Within r2SCAN+rVV10, KSn(SO₄)F (P-1) is found to have a quadrupolar splitting (QS) of tin-119 of 1.94 mm/s.